Simulation summary

formula & symmetry & system & theory & result \\
\hline
NbRh2Al3 & P4/mmm & (110) facet, 6.2 Å film & GGA-PBEsol & work function 4.55 eV \\
Hf2PtSe4Te2 & Cm & - & HSE06+D3 & average layer-to-layer distance 6.390 Å \\
MgGeSb2 & P3m1 & - & PET-OMAD-S (machine-learned potential) & volume per atom 31.5 Å^3/atom \\
ScSbO4 & C2/c & neutral Sc vacancy, 24-atom cell & GGA-PBEsol & net spin magnetisation per cell 3 Bohr magnetons; max. atomic spin moment ms 0.572 Bohr magnetons \\